Calculated properties

Crystal; Symmetry; System; Functional; Result
CsK₂TlCl₄; P2/m; +0.5% biaxial strain in the (010) plane; DFT (PBEsol); calculated lowest direct band-gap energy E_dir 4.056 eV
ordered Ba₀.₅Sr₀.₅O₂; C2/m; at 8 GPa; HSE06 hybrid DFT; "strong-absorption onset (α = 10 μm⁻¹) 7.836 eV; reflectance at 589 nm 9.412 %; n at 589 nm 1.885; 589 nm extinction coefficient 0.000; n at 193 nm 2.089; 193 nm extinction coefficient 0.043"